- HfZrN in Cmmm, -1% uniaxial strain along [010]: PET-OMat-S (machine-learned potential) volume 15.8 Å3/atom